First-principles data

When TaSn2S2Se4 (P3m1) is calculated with r²SCAN+D3(BJ), the lattice parameter a is 3.667 Å and the c-axis length is 18.42 Å.
When a (0001) film of Rh (about 13 Å thick, with Ru for the outermost Rh) is calculated with r²SCAN, the mean density of states in a window of roughly ±0.2 eV centred on EF is 1.349 states/eV per atom.
When the (001) surface plane of Nb2W8Mo intermetallic (C2/m) (13.7 Å thick film) is calculated with r²SCAN, the mean density of states in a window of roughly ±0.2 eV centred on EF is 0.694 states/eV per atom.
We ran optPBE-vdW on the (101) surface of Ba3Cu2O6 (I4/mmm) (3.8 Å film) and found that its calculated band-gap energy is 0.0 eV.
We ran r²SCAN on indium on the zinc site (In_Zn) (8-fold site) in Au5AgZn4 intermetallic (P4/mmm) (1 out of 16) and found that its ΔE_sub is 0.4 eV.
We ran HISS+SOC on Zn2NBr(100) (Pna2_1) (9.3 Å thick film) and found that its electron affinity is 3.3 eV.
When a neutral Sc-on-In antisite (site 1 of 2) in ScIn2N3 (P3m1) (24-atom cell, from the pure elements) is calculated with PET-OMat-S (machine-learned potential), the defect formation enthalpy ΔHf is -3.4 eV.
We ran HSE06 on phosphorus on the carbon site (P_C) in monoclinic silver carbonate (doped with 12.5% phosphorus) and found that its calculated largest gap near EF is 1.353 eV and its calculated ε(lowest unoccupied) − ε(highest occupied) is 0.000 eV. Experiment gives undoped Ag2CO3 (monoclinic, P21/m) a band gap of 2.5 eV.
We ran HISS on MoAl5 intermetallic (P6_322) and found that its mean density of states in a window of roughly ±0.4 eV centred on EF is 0.146 states/eV per atom.
We ran vdW-DF on calcium silver tin silicide (Ca3Ag6Sn4Si2) (C2/m) (remark: doubtful: it includes the strain energy of another functional's geometry) and found that its ΔEf is -0.2 eV/atom.
When phosphorus on the boron site (P_B) in tantalum iron boride (Ta2FeB2) (P4/mbm) (1 out of 12) is calculated with SevenNet-l3i5 (machine-learned potential) (remark: doubtful: it relaxed to a cell whose proportions differ from the given one's by over 8%), the ΔE_sub is 0.3 eV.
We ran r²SCAN on the (11-20) surface of GaAl2BP4 (P3m1) (5.5 Å film) and found that its specific surface energy is 0.8 J m-2.
When bismuth on the selenium site (Bi_Se) (next to 2 Ti and 1 Zr) in zirconium titanium selenide (ZrTiSe4) (P2/m) (doped with 6.25% bismuth) is calculated with rVV10, the mean density of states in a window of roughly ±0.4 eV centred on EF is 0.433 states/eV per atom.
When a neutral hydrogen interstitial defect (H_i) in Mg15Sc intermetallic (P-6m2) (48-atom host supercell, Sc-rich regime) is calculated with r²SCAN, the defect formation enthalpy ΔHf is -0.3 eV.
When the (100) surface plane of aluminum manganese tungsten oxide (Al2MnWO8) (Cmmm) (9.3 Å thick film) is calculated with PBEsol, the largest on-site spin moment is 3.086 μ_B.
When a neutral vacant molybdenum site (Va_Mo) in MoSi3C4 (Pmm2) (32-atom supercell, referenced to the pure elements) is calculated with PET-OMAD-S (machine-learned potential), the defect formation enthalpy ΔHf is 1.9 eV.
When bismuth molybdenum nitride (BiMoN3) (C2/c) is calculated with PET-MAD-S 1.6 (machine-learned potential), the Debye temperature ΘD from the average sound velocity is 283.1 K.
When cadmium on the zinc site (Cd_Zn) in stannite CuZn2InS4 (I-42m) (doped with 25% cadmium) is calculated with HSE06, the calculated largest gap near EF is 1.911 eV and the calculated ε(lowest unoccupied) − ε(highest occupied) is 1.911 eV.
We ran r²SCAN on cadmium on the magnesium site (Cd_Mg) (13-fold site) in magnesium silicide (Pnma) (1 out of 32) and found that its ΔE_sub is 0.7 eV.
We ran optB88-vdW on the (010) surface plane of iridium palladium silicide (IrPdSi2) (Pmc2_1) (12.1 Å thick film) and found that its mean density of states in a window of roughly ±0.2 eV centred on EF is 0.225 states/eV per atom.
When rhenium on the aluminum site (Re_Al) in Ta2AlC MAX phase (1 out of 8) is calculated with HISS+SOC, the mean density of states in a window of roughly ±0.4 eV centred on EF is 0.288 states/eV per atom.
When B substituting for In in zinc-blende InAs (F-43m) (1 in 16) is calculated with r²SCAN, the ΔE_sub is 2.0 eV.
When a neutral oxygen interstitial defect (O_i) in zirconium titanium molybdenum carbide (Zr3TiMoC5) (Cm) (supercell of 30 atoms) is calculated with HSE06 (remark: doubtful: the cells may differ in a second way, such as a distortion that only some of them made, so their differences needn't come from the stated change), the mean density of states in a window of roughly ±0.4 eV centred on EF is 0.107 states/eV per atom.
When LaCuO3 (R-3c) is calculated with vdW-DF3-opt2, the mean density of states in a window of roughly ±0.4 eV centred on EF is 0.249 states/eV per atom.
When neutral tellurium on the chromium site (Te_Cr) in MnCr2TeO8 (Cmmm) (24-atom supercell, referenced to the pure elements) is calculated with HSE06 (remark: not the ground state; doubtful: it includes the strain energy of another functional's geometry), the defect formation enthalpy ΔHf is 6.0 eV.
When germanium on the tantalum site (Ge_Ta) in trirutile magnesium tantalate (1 out of 8) is calculated with PBEsol, the ΔE_sub is 6.4 eV.
We ran LDA on Hg2Mg2Zn2SSe5 (Cm) (remark: doubtful: it includes the strain energy of another functional's geometry) and found that its ΔH_mix relative to Hg2Zn4SSe5 (Cm) and Hg2Mg4SSe5 (Cm) is 5.632 meV per atom.
When neutral sulfur on the tellurium site (S_Te) in In2STe2 (Cm) (35-atom supercell, referenced to the pure elements) is calculated with r²SCAN, the defect formation enthalpy ΔHf is -0.4 eV.
We ran r²SCAN on Cr substituting for V in Y2VO5 (C2/c) (1 in 4) and found that its ΔE_sub is 1.5 eV.
When tin on the iridium site (Sn_Ir) in barium iridium oxide (Ba2IrO4) (I4/mmm) (1 out of 5) is calculated with PBEsol, the mean density of states in a window of roughly ±0.4 eV centred on EF is 0.373 states/eV per atom.
We ran optPBE-vdW on Ni2B (I4/mcm) and found that its mean density of states in a window of roughly ±0.4 eV centred on EF is 0.683 states/eV per atom.
When a thin (101)-oriented layer of barium ruthenium arsenide (BaRu2As2) (~8 Å thick, indexed on the ordered crystal's axes, outermost As replaced by Sb) is calculated with PBEsol, the average nearest-neighbour interatomic distance is 2.610 Å, the separation of the outermost nuclei along the surface normal is 7.227 Å and the nearest-neighbor distance between a substituted site and the rest of the film is 2.539 Å.